Computed values

Calculations on Ag2CaPbCl6 (R3) with r²SCAN+rVV10 yield a V/N of 26.3 A^3/atom.
Calculations on CsRbIBr (Imm2) with vdW-DF-cx yield an incompressibility of 13 GPa.
Calculations on Ba3CdO4 (Cmmm) (at the lattice parameters of Ba3SrO4) with DSH yield a theoretical bandgap of 3.58 eV.
Calculations on Sn3Si5 (I-42m) with SevenNet-0 (machine-learned potential) yield a frequency of the lowest Γ-point optical mode (negative values denote imaginary frequencies) of 85.84 cm⁻¹.